Calculated properties

Te2V (space group C2/m, #12) by r2SCAN+rVV10 => single-crystal elastic constant C44 26.6 GPa, single-crystal elastic constant C55 15.2 GPa, single-crystal elastic constant C66 29.1 GPa, single-crystal elastic constant C15 -2.4 GPa, single-crystal elastic constant C25 -5.8 GPa, single-crystal elastic constant C35 -12.3 GPa
Cu3Y2 (space group Cmcm, #63) by r2SCAN => reflectance at 450 nm 41 %, reflectance at 550 nm 66 %, reflectance at 633 nm 73 %, reflectance at 650 nm 74 %
Cl8CrGe2Rb (space group P-3, #147) by r2SCAN+U+rVV10 shifted to the HSE06 gap => optical absorption edge at 1 μm⁻¹ (direct transitions only) 3.29 eV, theoretical E_onset − Eg 0.16 eV, optical absorption edge at 10 μm⁻¹ (direct transitions only) 4.31 eV, direct contribution to the absorption coefficient at 589 nm 0.00 per μm, ideal solar cell efficiency η (thickness L = 0.5 μm, direct absorption) 1.8 %
HfSe4V (space group P2/m, #10) by r2SCAN+rVV10 => volume 23.5 Å³ per atom